Computed values

BaSb2S4 (space group Cmcm)
functional: r²SCAN+rVV10
energy spacing of the two uppermost valence bands: 0.29 eV

monoclinic PdPt5B3 (space group C2/m, #12)
functional: r²SCAN
Im ε_inter at ħω = 3 eV: 11
Im ε_inter at ħω = 5 eV: 11

monoclinic Gd2Re3B6 (space group C2/c, #15)
functional: r²SCAN
nearest-neighbour B–B distance: 1.79 Å
nearest-neighbour Re–B distance: 2.11 Å
nearest-neighbour Gd–B distance: 2.69 Å

cubic LaCu4Ga (space group F-43m, #216)
functional: r²SCAN
energy spacing of the two uppermost valence bands: 0.95 eV

orthorhombic Y3RuIn (space group Fmmm, #69)
functional: r²SCAN
G-modulus: 19.8 GPa
E-modulus: 53.9 GPa
transverse contraction ratio: 0.36
crystallographic density Dx: 6.27 g/cc
bulk modulus (K): 63.1 GPa
universal anisotropy index A^U: 3.8

monoclinic BaAgSbSe3 (space group C2/c, #15)
functional: r²SCAN+rVV10
me* (DOS): 2.0 m0
CB effective density of states at 300 K: 7.1e+19 per cm³
energy difference between the first and second conduction bands: 0.00 eV
mh*: 1.5 m0
mdh*: 2.6 m0
VB effective density of states at 300 K: 1e+20 per cm³

tetragonal ErOBr (space group P4/nmm, #129)
functional: r²SCAN+rVV10
effective mass of electrons: 0.55 m0

monoclinic Rb4K2Hg2O (space group C2/m, #12)
functional: r²SCAN
net magnetic moment μ: 0.0 μB per atom

monoclinic YCuZn11 (space group C2/m, #12)
functional: r²SCAN
unscreened free-electron (Drude) plasma energy: 5.80 eV
minimum principal-axis bare plasma energy ħω_p,min: 5.15 eV
lowest-energy plasmon: 12.39 eV
localised surface plasmon Q factor (−ε1/ε2) for 633 nm light: 0.16
solar absorptance of an opaque sample: 31 %
T_vis of a 10 nm film: 16 %

tetragonal Tl9ThTe6 (space group I4/m, #87)
functional: r²SCAN+rVV10
thallium 6s occupation number per atom: 1.8
centre of gravity of the occupied Tl 6s states with respect to the Fermi energy: -6.11 eV
thallium 6p occupation number per atom: 1.2
thorium 6d occupation number per atom: 2.4
thorium 5f occupation number per atom: 0.6
centre of gravity of the occupied Th 5f states with respect to the Fermi energy: -2.39 eV

cubic Ba3CaCu (space group Pm-3m, #221)
functional: r²SCAN
colour parameter L*: 85
CIELAB a*: -6
CIELAB yellow-blue coordinate b*: 24
C*ab: 25

monoclinic CaFe2(PO4)2 (space group C2/c, #15)
functional: r²SCAN+U
onset of opposite-spin states below the top of the valence band: 0.04 eV
energy of the other spin channel's band edge above the conduction band minimum: 0.12 eV

orthorhombic Rb3BrCl2 (space group Immm, #71)
functional: r²SCAN+rVV10
mean Bader basin volume V_Bader of Rb: 29.2 Å³
mean Bader basin volume V_Bader of Br: 47.2 Å³
mean Bader basin volume V_Bader of Cl: 40.7 Å³

orthorhombic InAsO4 (space group Pnma, #62)
functional: r²SCAN shifted to the HSE06 gap
E_onset (direct absorption, α = 1/μm): 4.39 eV
calculated excess of the optical onset over the energy gap: 0.38 eV
E_onset (direct absorption, α = 10/μm): 5.39 eV
absorption coefficient at 589 nm from direct transitions: 0.00 per μm
ideal PCE at 0.5 μm absorber thickness (direct transitions only): 0.0 %

orthorhombic Sc2Ir5Sn (space group Pbam, #55)
functional: r²SCAN
reflectance dip wavelength: 700 nm
R at the reflectance dip: 51 %

tetragonal Cs2GeBr2Cl4 (space group I4/mmm, #139)
functional: r²SCAN+rVV10
cesium 5p occupation number per atom: 6.0
occupied Cs 5p band center relative to the valence band maximum: -6.16 eV
germanium 4s occupation number per atom: 1.2
occupied Ge 4s band center relative to the valence band maximum: -9.05 eV
germanium 4p occupation number per atom: 2.0
bromine 4p occupation number per atom: 5.4